First-principles data

compound; space group; case; functional; remark; ¹⁴N A-tensor eigenvalue of smallest magnitude [MHz]; ¹⁴N principal hyperfine coupling constant (middle by magnitude) [MHz]; largest-magnitude principal value of the ¹⁴N hyperfine tensor [MHz]; core contribution to A_iso(¹⁴N) [MHz]
wurtzite GaN; P63mc; Al on Ga's site next to interstitial N, charge 0, spin 1/2, about C1 symmetry, nucleus: N with 1 N at 1.36 Å, 1 Al at 1.85 Å and 1 Ga at 1.86 Å, part of the defect and with the most spin; HSE06; -; -6.45; -7.70; 83.0; -29.8
β-silicon nitride; P6_3/m; B_Si–P_Si center, charge -1, spin 1/2, about C1 symmetry, nucleus: N with 1 B at 1.60 Å, 1 P at 1.67 Å and 1 Si at 1.76 Å, 1.67 Å from the atom with the most spin; HSE06; this charge is never the stable one; 56.5; 57.1; 70.0; -2.80
sinoite (disilicon dinitride oxide); -; Al_Si–H_i center, charge -1, spin 1/2, about C1 symmetry, nucleus: N with 3 Si at 1.71 to 1.74 Å, 2.55 Å from the atom with the most spin; HSE06; this charge is never the stable one; 4.25; 4.26; 10.0; -1.65
wurtzite aluminum nitride; P6_3mc; point defect N_Al, charge -1, spin 1/2, about Cs symmetry, nucleus: N with 4 Al at 1.80 to 2.22 Å, 2.7 Å from the atom with the most spin; HSE06; -; 1.10; 1.13; 5.48; -1.25
BN; F-43m; vacancy of B next to a vacancy of N, charge +1, spin 1/2, about Cs symmetry, nucleus: N with 4 B at 1.56 to 1.58 Å, 2.44 Å from the atom with the most spin, mean of 2 alike; HSE06; -; 4.70; 4.76; 12.2; -2.26